Computed values

HfSiO4 in I41/amd, Si on Hf's site, net spin 2 μB at charge +2 and 1 μB at charge +1 | DFT-r2SCAN (remark: the same atoms are lower as another defect; one charge would lose its carrier to a band; such values missed their lab check) | 1D effective phonon energy ħΩ, charge +2, +2/+1 CCD: 15 meV | Franck–Condon relaxation energy in charge state +1 after a vertical transition from charge state +2: 0.49 eV | electron–phonon coupling strength (Huang–Rhys factor) in charge state +1, from the geometry of charge state +2: 12 | 1D effective phonon energy ħΩ, charge +1, +2/+1 CCD: 22 meV | emission linewidth at 0 K for electron capture by the +2 charge state: 0.43 eV
rutile (titanium dioxide), nickel-for-titanium substitution, net spin 2 μB at charge +2 and 1 μB at charge +1 | DFT-HSE06 (remark: the same atoms are lower as another defect; the spin is unsure; one charge is never the lowest (negative U); depends on the cell's size; such values missed their lab check) | 1D effective phonon energy ħΩ, charge +2, +2/+1 CCD: 27 meV | Franck–Condon relaxation energy in charge state +1 after a vertical transition from charge state +2: 1.07 eV | electron–phonon coupling strength (Huang–Rhys factor) in charge state +1, from the geometry of charge state +2: 32 | 1D effective phonon energy ħΩ, charge +1, +2/+1 CCD: 28 meV | emission linewidth at 0 K for electron capture by the +2 charge state: 0.47 eV